Li₂MgGa in F4̄3m by PBEsol -> net magnetic moment μ 0.00 Bohr magnetons per atom
In₂Ge₃SiS₂ in P3m1 by r2SCAN+rVV10 -> net magnetic moment μ 0.00 Bohr magnetons per atom
Ag2ZnSiTe4 in I-42m by r2SCAN -> shear modulus 16 GPa, modulus of elasticity 44 GPa
CdGe₂Se₂(011̄2) surface in P3̄m1 by r2SCAN -> surface energy σ 0.50 J/m²
BePt₄S₅ in P4₂/m by Boltzmann equation in r2SCAN -> fraction of the phonon thermal conductivity carried by interband tunneling at 300 K (r2SCAN BTE) 1.00 %, ratio of maximum to minimum directional lattice thermal conductivity at 300 K from the Boltzmann transport equation with the r2SCAN functional 1.38, lattice thermal conductivity along the least conductive direction at 300 K (BTE, r2SCAN) 16.16 W m⁻¹ K⁻¹, average frequency-normalised phonon linewidth at 300 K (Boltzmann transport, r2SCAN) 1.10 %, mean phonon thermal conductivity at 300 K calculated with the r2SCAN functional 20.2 W m⁻¹ K⁻¹
BaNb₂Te₄ in Pbcm by HSE06 -> calculated band gap Eg 0.94 eV
MgSi5C5 in P3m1 by r2SCAN -> volumetric mass density 3.15 g cm⁻³, energy relative to the most stable decomposition products 44 meV per atom, atomization energy per atom 5.97 eV/atom
Os₃H in R3̄c by r2SCAN -> formation energy 0.25 eV/atom
ZnBe3Se4 in Pmn21, (010) surface by r2SCAN+rVV10 -> surface energy σ 0.60 J/m²
Hf₂Zr₂CN₃(011̄5) surface in R3̄m by r2SCAN -> surface energy σ 1.93 J/m²
Lu₂IBr₅ in F222 by r2SCAN -> electronic contribution to the dielectric constant from r2SCAN 2.60
Ti5Si4 in Pnma by r2SCAN -> volumetric mass density 4.30 g cm⁻³, energy relative to the most stable decomposition products -17 meV per atom, atomization energy per atom 5.49 eV/atom, density of states at the Fermi level 0.52 per eV per atom; vs experiment: Ti5Si4 (tetragonal, P41212): density 4.25 g/cm³